{"formula": "Mg3Ti3O8", "sg": "C2/m", "xc": "r2SCAN+U", "lead of the best altermagnetic order over the best other [meV per magnetic atom]": -16.0}
{"formula": "LiCr2O4", "sg": "Fd-3m", "xc": "r2SCAN+U", "lead of the best altermagnetic order over the best other [meV per magnetic atom]": -10.9}